Calculated properties

Compound & Symmetry & Functional & Plasma frequency [eV] & Rms Fermi velocity [×10⁵ m/s] & Resistivity times mean free path [×10⁻¹⁶ Ω m²] & Lowest plasma frequency [eV] & Highest plasma frequency [eV] & Resistivity times mean free path along best axis [×10⁻¹⁶ Ω m²] \\
\hline
TbB$_{4}$ & P4/mbm & DFT-r2SCAN & 3.29 & 6.67 & 32.0 & 2.90 & 3.96 & 22.1 \\
Pt$_{2}$Ag$_{4}$Au$_{3}$ & C2/m & DFT-r2SCAN & 6.00 & 8.31 & 12.1 & 5.58 & 6.33 & 10.8 \\
Ce$_{2}$NiIr & P2$_{1}$/m & DFT-r2SCAN & 3.61 & 2.57 & 11.9 & 3.01 & 4.04 & 9.48 \\
Ca$_{2}$Au$_{7}$Zn$_{2}$ & C2/m & DFT-r2SCAN & 4.92 & 7.65 & 16.6 & 3.38 & 6.33 & 10.5 \\
Cu$_{3}$Zn$_{4}$Al & C2/m & DFT-r2SCAN & 7.72 & 12.5 & 10.7 & 7.55 & 7.97 & 10.4 \\
Pt$_{2}$InSb & P$\bar{6}$m2 & DFT-r2SCAN & 6.56 & 9.61 & 11.3 & 4.48 & 7.39 & 8.94 \\
Na3PdH4 & Pmn21 & DFT-r2SCAN & 2.73 & 5.48 & 36.4 & 1.77 & 4.00 & 17.8 \\
CeTl$_{2}$Sn & P4/mmm & DFT-r2SCAN & 4.85 & 6.02 & 14.1 & 4.78 & 4.99 & 13.1 \\
La$_{2}$Si$_{2}$I & Imma & r2SCAN+rVV10 & 2.62 & 5.02 & 39.3 & 1.14 & 3.65 & 21.7 \\
Sr3RhCu3 & C2/m & DFT-r2SCAN & 2.76 & 4.38 & 31.1 & 2.34 & 3.03 & 26.9 \\
La$_{2}$CuZnO$_{6}$ & R$\bar{3}$ & DFT-r2SCAN & 1.98 & 3.60 & 48.5 & 1.88 & 2.18 & 42.6 \\
Sr$_{2}$Pd$_{3}$Ge$_{5}$ & Ibam & DFT-r2SCAN & 3.43 & 4.98 & 22.3 & 3.11 & 3.73 & 19.1 \\
MgNi7Sb2 & I4/mmm & DFT-r2SCAN & 4.19 & 3.47 & 12.1 & 4.15 & 4.27 & 11.7 \\
In2Hf3Se6 & C2/m & r2SCAN+rVV10 & 2.94 & 4.96 & 28.5 & 1.00 & 3.53 & 19.8 \\
Y3Ni2PtIn3 & P-62m & DFT-r2SCAN & 3.76 & 3.46 & 14.6 & 3.21 & 4.67 & 9.13 \\
La$_{3}$Au$_{2}$ & P4/mbm & DFT-r2SCAN & 2.76 & 2.84 & 19.6 & 2.71 & 2.86 & 18.7 \\
La$_{2}$Pt$_{3}$Sn$_{5}$ & Cmc2$_{1}$ & DFT-r2SCAN & 1.75 & 3.29 & 58.0 & 1.38 & 1.96 & 48.4 \\
NiRhAu$_{2}$ & P4mm & DFT-r2SCAN & 5.78 & 5.53 & 9.90 & 5.49 & 5.91 & 8.79 \\
IrCu$_{3}$ & R$\bar{3}$m & DFT-r2SCAN & 6.61 & 6.45 & 8.56 & 5.64 & 7.05 & 7.80 \\
SrRhGa$_{2}$ & R$\bar{3}$m & DFT-r2SCAN & 4.96 & 6.45 & 14.9 & 1.70 & 5.96 & 10.6 \\
DyAuIn & P$\bar{6}$2m & DFT-r2SCAN & 3.35 & 5.54 & 25.6 & 1.70 & 5.29 & 11.0 \\
BaAu8Bi3 & P3m1 & DFT-r2SCAN & 2.84 & 5.51 & 35.5 & 2.54 & 2.98 & 32.6 \\
SrRhBi & P2$_{1}$/c & r2SCAN+rVV10 & 1.94 & 3.96 & 54.6 & 1.45 & 2.32 & 39.5 \\
CoNi$_{2}$Be$_{3}$ & Cmmm & DFT-r2SCAN & 4.98 & 6.07 & 13.7 & 4.89 & 5.08 & 13.3 \\
Ca$_{4}$Ga$_{3}$Ge & Pmm2 & DFT-r2SCAN & 2.98 & 4.22 & 25.0 & 1.87 & 3.81 & 17.6 \\
Ti$_{3}$Pd$_{4}$Zn$_{2}$ & C2/m & DFT-r2SCAN & 2.47 & 2.59 & 23.1 & 2.20 & 2.71 & 19.2 \\
Y$_{3}$Ir$_{2}$Ag & P4/mmm & DFT-r2SCAN & 4.47 & 5.76 & 15.5 & 4.43 & 4.55 & 15.3 \\
Hf2Cu & C2/m & DFT-r2SCAN & 2.89 & 2.76 & 17.9 & 2.27 & 3.22 & 14.8 \\
TiTaB$_{4}$ & I$\bar{4}$m2 & DFT-r2SCAN & 6.12 & 7.57 & 10.2 & 5.49 & 6.40 & 9.58 \\
LaCuZnSi$_{2}$ & I$\bar{4}$m2 & DFT-r2SCAN & 3.66 & 6.30 & 24.7 & 3.12 & 3.90 & 23.0 \\
Mg$_{3}$In$_{4}$ & Cmmm & DFT-r2SCAN & 7.65 & 11.9 & 10.8 & 6.56 & 8.32 & 9.52 \\
VNi$_{2}$Pt$_{5}$ & Pbam & DFT-r2SCAN & 3.70 & 2.74 & 11.9 & 2.87 & 4.48 & 9.06 \\